First-principles data

## Sr2FeSb2O8 (C2/m)
PBE+U results
net moment: 0.00 μB per atom

## MoMn3O8 (P2/m), -2% biaxial strain in the (001) plane
PBE results
net moment: 0.24 μB per atom